First-principles data

We ran r²SCAN on the (11-20) facet of ZnCd2BeS4 [R3m] (7.7 Å thick film) and found that its γ_surf is 0.31 J m⁻².
We ran r2SCAN+rVV10 on the (10-10) surface of Pb4S2SeTe [R-3m] (6.2 Å film) and found that its γ_surf is 0.53 J m⁻².